Computed values

When CoPt₇ [Fm3̄m, #225] is calculated with r²SCAN, the real part of the relative permittivity at 633 nm is -21 and the imaginary part of the relative permittivity at 633 nm is 23.
When Ba₃Nb₂MoO₉ [P3̄m1, #164] is calculated with r2SCAN+U, the niobium site moment is -0.17 μ_B and the molybdenum site moment is 1.58 μ_B.
When La₂PSe [Pmmn, #59] is calculated with r2SCAN+rVV10, the average volume per atom is 27.9 Å^3/atom.
When C11H18Cl2N4OZn [P-1] is calculated with r2SCAN+rVV10, the nearest-neighbour H–O distance is 0.97 angstrom, the nearest-neighbour N–H distance is 1.02 angstrom, the nearest-neighbour H–C distance is 1.09 angstrom, the nearest-neighbour N–C distance is 1.34 angstrom, the nearest-neighbour spacing d(C–C) is 1.39 angstrom and the nearest-neighbour N–Zn distance is 2.01 angstrom.
When BiIrS [Pca21] is calculated with r²SCAN, the Pugh ratio (K/G) is 1.68, the P-wave velocity VP is 4.53 km/s, the transverse elastic wave velocity vt is 2.61 km/s, the average sound speed v_avg is 2.90 km/s, the Debye temp. is 319 K and the amorphous limit of the lattice thermal conductivity is 0.74 W/m-K.
When Ca₂LaTaO₆ [Pc, #7] is calculated with r²SCAN, the lanthanum electric field gradient (Vzz) is -13.8 ×10²¹ V/m², the η of the EFG at La is 0.45, the modulus of the lanthanum nuclear quadrupole coupling e²Qq/h is 69.0 MHz, the highest NQR transition frequency for La is 14.5 MHz, the tantalum electric field gradient (Vzz) is -7.21 ×10²¹ V/m² and the η of the EFG at Ta is 0.80.
We ran r²SCAN on CaRu₄Si₂ [Cmmm, #65] and found that its average imaginary part of the interband relative permittivity (800–2500 nm) is 31.
We ran r²SCAN on Nb₁₄RuPd [Cmmm, #65] and found that its ωp is 5.11 eV, its RMS Fermi velocity is 4.40 ×10⁵ m/s, its product of resistivity and mean free path is 9.15 ×10⁻¹⁶ Ω m², its ωp,min is 4.49 eV, its maximum plasma energy ħω_p is 5.88 eV and its ρλ product along the best axis is 7.07 ×10⁻¹⁶ Ω m².